DFT results

SevenNet-0 (machine-learned potential) predicts that Sc2InGaO6 (space group No. 164) (under biaxial strain of +2% in the (0001) plane, other dimensions fixed) has an energy relative to the unstrained structure of 13.13 meV per atom and an average in-plane stress (σxx + σyy)/2 (tensile > 0) of 7.971 GPa. PBE0 predicts that W2S3Se (space group No. 8) (+1% (100) biaxial strain) (remark: doubtful: it includes the strain energy of another functional's geometry) has an energy relative to the unstrained structure of 2.641 meV per atom. PET-OMAD-S (machine-learned potential) predicts that CoCuSi2 (space group Pmc21) (+2.25% biaxial strain in the (001) plane) has an energy relative to the unstrained structure of 7.578 meV per atom and an average in-plane stress (σxx + σyy)/2 (tensile > 0) of 4.290 GPa. DFT (PBEsol) gives TlBiS2 (space group No. 166) (uniaxially strained by -3.6% along [11-20]) an energy relative to the unstrained structure of 6.242 meV per atom and a uniaxial stress (tension positive) of -2.096 GPa. rev-vdW-DF2 predicts that MgZnO2 (space group R-3m) (-0.8% uniaxial strain along [1-100]) has an energy relative to the unstrained structure of 0.458 meV per atom and a uniaxial stress (tension positive) of -1.854 GPa. Stillinger-Weber (force field) predicts that Zn3S2Se (space group No. 8) (uniaxially strained by -2.4% along [100]) has an energy relative to the unstrained structure of 3.483 meV per atom and a uniaxial stress (tension positive) of -2.185 GPa. GFN1-xTB (tight binding) gives In2GaAl2P5 (space group R3m) (+1% biaxial strain in the (10-10) plane) an energy relative to the unstrained structure of 1.869 meV per atom and an average in-plane stress (σxx + σyy)/2 (tensile > 0) of 1.252 GPa. SevenNet-l3i5 (machine-learned potential) gives CdHgSeTe (space group No. 156) (under biaxial strain of -3% in the (0001) plane, other dimensions fixed) an energy relative to the unstrained structure of 16.51 meV per atom and an average in-plane stress (σxx + σyy)/2 (tensile > 0) of -2.780 GPa. PET-OMat-S (machine-learned potential) gives GeSi4 (space group No. 166) (under +5.4% shear between [11-20] and [1-100]) an energy relative to the unstrained structure of 11.67 meV per atom and a shear stress τ of 3.246 GPa. DFT (PBE) predicts that MgCdHg2Te4 (space group No. 25) (uniaxially strained by +1.5% along [001]) has an energy relative to the unstrained structure of 0.538 meV per atom and a uniaxial stress (tension positive) of 0.334 GPa. DFT (PBEsol) gives CsGeI2Br (space group No. 47) (under biaxial strain of +1.6% in the (001) plane, other dimensions fixed) an energy relative to the unstrained structure of 2.880 meV per atom and an average in-plane stress (σxx + σyy)/2 (tensile > 0) of 0.770 GPa. DFT (PBEsol) predicts that cubic Laves phase Au2Pb (+2.4% (110) biaxial strain) (remark: doubtful) has an energy relative to the unstrained structure of 9.375 meV per atom. DFT (PBE) gives Cd3ZnSSe3 (space group Cm) (+3% biaxial strain in the (001) plane, other dimensions held) an energy relative to the unstrained structure of 15.27 meV per atom and an average in-plane stress (σxx + σyy)/2 (tensile > 0) of 2.779 GPa. RPBE predicts that Mg3ZnO4 (space group No. 221) (under +1.2% shear between [001] and [110]) has an energy relative to the unstrained structure of 0.500 meV per atom and a shear stress τ of 1.447 GPa. BLYP predicts that rock salt LiCl (uniaxially strained by +2% along [111]) has an energy relative to the unstrained structure of 1.085 meV per atom and a uniaxial stress (tension positive) of 1.127 GPa. PET-OMat-S+D3(BJ) (machine-learned potential) gives Ga4Al2P3As3 (space group P3m1) (+0.5% uniaxial strain along [11-20]) an energy relative to the unstrained structure of 0.169 meV per atom and a uniaxial stress (tension positive) of 0.533 GPa. rigid-ion Morse (force field) gives Ba2TiSnO6 (space group No. 123) (under biaxial strain of +3% in the (001) plane, other dimensions fixed) an energy relative to the unstrained structure of 24.20 meV per atom and an average in-plane stress (σxx + σyy)/2 (tensile > 0) of 8.855 GPa. DFT (PBE) predicts that In4As3P (space group No. 215) (+0.8% (001) biaxial strain) has an energy relative to the unstrained structure of 0.661 meV per atom and an average in-plane stress (σxx + σyy)/2 (tensile > 0) of 0.505 GPa. vdW-DF2 predicts that Li4Cl3Br (space group No. 65) (uniaxially strained by -1% along [100]) has an energy relative to the unstrained structure of 0.306 meV per atom and a uniaxial stress (tension positive) of -0.534 GPa. MACE-MPA-0 (machine-learned potential) gives SiGe (space group No. 166) (-1% (11-20) biaxial strain) an energy relative to the unstrained structure of 2.197 meV per atom and an average in-plane stress (σxx + σyy)/2 (tensile > 0) of -1.637 GPa. PET-OMAD-S (machine-learned potential) gives HfZr (space group No. 187) (under biaxial strain of -4.5% in the (0001) plane, other dimensions fixed) an energy relative to the unstrained structure of 61.72 meV per atom and an average in-plane stress (σxx + σyy)/2 (tensile > 0) of -10.84 GPa. CHGNet 0.3.0 (machine-learned potential) predicts that Mg3SSeTe (space group No. 156) (uniaxially strained by -0.5% along [11-20]) has an energy relative to the unstrained structure of 0.048 meV per atom and a uniaxial stress (tension positive) of -0.111 GPa. PET-OMat-S+D3(BJ) (machine-learned potential) gives WMoS3Se (space group No. 156) (uniaxially strained by -3.6% along [0001]) an energy relative to the unstrained structure of 5.005 meV per atom and a uniaxial stress (tension positive) of -2.666 GPa. DFT (PBE) predicts that CdZnO2 (space group No. 156) (under biaxial strain of +2.4% in the (0001) plane, other dimensions fixed) has an energy relative to the unstrained structure of 10.66 meV per atom and an average in-plane stress (σxx + σyy)/2 (tensile > 0) of 4.793 GPa.